Simulation summary

We ran PBE on a (010)-oriented pyrite-type PdSe2 surface (slab thickness = 6.3 Å) and found that its surface energy is 0.2 J/m². When Cs2LiSbIBr5 in Cm is calculated with PET-OMat-S (machine-learned potential), the highest zone-centre vibration of the computed cell is 216.1 cm⁻¹.